Simulation summary

Q: What does PET-OMat-S (machine-learned potential) give for a manganese dopant on a tungsten site (Mn_{W}) in V6WGe (Pm-3, no. 200) (1 out of 4)?
A: The ΔE_sub is -0.62 eV.

Q: What does r2SCAN give for Ca3Zn2Ge4 (C2/m)?
A: The cell volume per atom is 21.1 Å³/atom.

Q: What does optB88-vdW give for a neutral indium-site vacancy (V_{In}) (12-fold site) in IrIn3 (Cmcm, no. 63) (24-atom supercell, In-rich conditions) (remark: doubtful: it includes the strain energy of another functional's geometry)?
A: The formation energy E_f is 0.81 eV.

Task: estimate the LDA result for an aluminum dopant on an indium site (Al_{In}) (3-fold site) in In3Se4 (R-3m, no. 166) (1 out of 12) (remark: doubtful: it includes the strain energy of another functional's geometry).
Answer: ΔE_sub -0.56 eV

Task: estimate the vdW-DF-cx result for a gold dopant on a copper site (Au_{Cu}) in TiAgCu4 (F-43m, no. 216) (1 out of 16).
Answer: D(E) averaged from about 0.4 eV below to about 0.4 eV above E_F 0.616 states/eV per atom

Q: What does r2SCAN give for a (100) slab of Cd3SnSe4 (I-42m, no. 121) (9.4 Å thick)?
A: The surface energy per unit area is 0.64 J m-2.

Task: estimate the r2SCAN result for a (10-10) slab of LuIrSn (P-62m, no. 189) (12.9 Å thick) (remark: doubtful).
Answer: D(E) averaged from about 0.2 eV below to about 0.2 eV above E_F 0.594 states/eV per atom

Q: What does SOGGA11 give for ordered Mo0.5W0.5Ru2Ni2 (Amm2, no. 38)?
A: The D(E) averaged from about 0.4 eV below to about 0.4 eV above E_F is 1.300 states/eV per atom.